{"formula": "Cu2CaSrAs2", "sg": "P-3m1", "xc": "DFT (r2SCAN)", "formation energy [eV/atom]": -0.95}